Calculated properties

## GaCo4CaSrB3 (space group C2, #5)
AM05 results
remark: doubtful: it includes the strain energy of another functional's geometry
energy of mixing from SrCaCo4Ga4 and SrCaCo4B4 in the F222 structure: 64.54 meV/atom